Calculated properties

[DFT-r2SCAN] K3BrCl2(10-11) slab (P-3m1, trigonal): surface energy σ = 0.23 J/m^2
[DFT-r2SCAN] Ti5SrO11(010) slab (P21/c, monoclinic): surface energy σ = 1.09 J/m^2
[DFT-r2SCAN] Bi2Ce3S(10-13) slab (P-3m1, trigonal): surface energy σ = 0.65 J/m^2
[DFT-r2SCAN] Ti8C2N3(01-15) slab (R-3m, rhombohedral): surface energy σ = 2.60 J/m^2
[DFT-r2SCAN] ω-Zr (P6/mmm), (30-31) surface: surface energy σ = 1.93 J/m^2 [lab value: Zr (α (hcp), P63/mmc): mean surface energy = 1.9 J/m²]
[r²SCAN+U] CuLuO3(301) slab (Pnma, orthorhombic) (remark: may be polar): surface energy σ = 1.38 J/m^2
[DFT-r2SCAN] RhZn15O16(021) slab (Cm, monoclinic): surface energy σ = 1.11 J/m^2
[DFT-r2SCAN] Mg3Se2S(13-3) slab (Cc, monoclinic): surface energy σ = 0.58 J/m^2
[r²SCAN+rVV10] Sc3SbTe2(100) slab (Cmcm, orthorhombic): surface energy σ = 0.88 J/m^2
[DFT-r2SCAN] FeMnB(100) slab (Fmmm, orthorhombic): surface energy σ = 2.53 J/m^2
[DFT-r2SCAN] InAg3Mg2La3(131) slab (Amm2, orthorhombic): surface energy σ = 0.86 J/m^2
[DFT-r2SCAN] Al3PdGd2(10-10) slab (P63/mmc, hexagonal): surface energy σ = 1.22 J/m^2
[DFT-r2SCAN] CuNi2Y2(001) slab (Immm, orthorhombic), treated as non-magnetic: surface energy σ = 1.30 J/m^2
[DFT-r2SCAN] Al6Co5Mn(010) slab (Cmmm, orthorhombic): surface energy σ = 2.08 J/m^2
[RPBE] AlCo6Fe5(123) slab (Immm, orthorhombic): surface energy σ = 2.10 J/m^2
[DFT-r2SCAN] Au4Bi2O5(010) slab (Pnna, orthorhombic): surface energy σ = 0.48 J/m^2
[DFT-r2SCAN] Pd8Fe(301) slab (I4/mmm, tetragonal): surface energy σ = 1.57 J/m^2
[DFT-r2SCAN] In2Fe3(0001) slab (R-3m, rhombohedral): surface energy σ = 0.86 J/m^2
[r²SCAN+rVV10] Fe3NiAs4 (Pm), (101) surface: surface energy σ = 1.23 J/m^2
[r²SCAN+rVV10] Au3AlN20O56(100) slab (P-1, triclinic): surface energy σ = 0.22 J/m^2
[r²SCAN+rVV10] potassium cadmium trichloride (KCdCl3) (Pnma, orthorhombic), (112) face: surface energy σ = 0.35 J/m^2
[DFT-r2SCAN] AlPdSc2(111) slab (Fm-3m, cubic): surface energy σ = 1.35 J/m^2
[r²SCAN+rVV10] TaGeAs(001) slab (P4/nmm, tetragonal): surface energy σ = 1.27 J/m^2
[DFT-r2SCAN] AlB2-type scandium diboride(10-11) slab: surface energy σ = 2.45 J/m^2
[DFT-r2SCAN] Ho3Cu3Sb4 (I-43d), (310) surface (remark: perhaps lowered by a distortion): surface energy σ = 1.04 J/m^2
[DFT-r2SCAN] Tc2TaTi(221) slab (Fm-3m, cubic): surface energy σ = 3.19 J/m^2
[DFT-r2SCAN] ZnCaGe(11-28) slab (P63/mmc, hexagonal): surface energy σ = 0.93 J/m^2
[DFT-r2SCAN] niobium diarsenide (NbAs2) (C2/m, monoclinic), (10-1) face: surface energy σ = 1.06 J/m^2
[DFT-r2SCAN] TaZr5Si4(110) slab (P4/m, tetragonal): surface energy σ = 2.29 J/m^2
[r²SCAN+rVV10] CuY2Sb4(110) slab (P-4m2, tetragonal): surface energy σ = 1.01 J/m^2
[DFT-r2SCAN] IrMn5(151) slab (Cmmm, orthorhombic): surface energy σ = 1.89 J/m^2
[DFT-r2SCAN] Co16Hf6Ge7(110) slab (Fm-3m, cubic): surface energy σ = 2.12 J/m^2